Computed values

When substitutional carbon on the silicon site in the vicinity of the polar-face 4H-SiC/SiO2 interface (4H-SiC(0001) Si-face/SiO2, interface no. 1, 0.8 Å on the semiconductor side) is calculated with TASK (remark: one site in one model; a metastable level in HSE06; the same calculation in HSE06 missed its lab check), the transition level above valence band of 4H-SiC (0/-1) is 2.41 eV and the transition level above valence band of 4H-SiC (-1/-2) is 2.70 eV.